{"compound": "OH-terminated m-ZrO2(-111) (4.5 bridging OH nm⁻²)", "system": "surface Zr atom (bonded to 6 O, and to O of the adsorbate; 1.7 Å below the adsorbate-free surface's top heavy atom) beside intact adsorbed MeOH, adsorbate coverage of 0.75 per nm²", "method": "r2SCAN ΔSCF on r2SCAN+rVV10 geometries", "remark": "its lab check passed, but had no case like this; its calibration, in a metal, may not carry over; a bond of the surface opens; less sure for a transition metal in a compound", "binding energy Eb of the zirconium 3d5/2 level with respect to the vacuum level of the surface without adsorbates (calibrated to one measured line) [eV]": 186.15}
{"compound": "amorphous SiO2 surface at a coverage of 4.1 OH per nm²", "system": "Zr atom (in a molecule with no bond to the surface; bonded to 4 N) of intact adsorbed Zr(NEtMe)4, adsorbate coverage of 0.69 per nm²", "method": "HSE06 ΔSCF on r2SCAN+rVV10 geometries", "remark": "its lab check passed, but had no case like this; one small patch, and a learned potential made the glass; the surface is metastable, as it has a lower form; its calibration, in a metal, may not carry over; at best metastable, as a reacted form is lower; less sure for a transition metal in a compound", "binding energy Eb of the zirconium 3d5/2 level with respect to the vacuum level of the surface without adsorbates (calibrated to one measured line) [eV]": 186.02}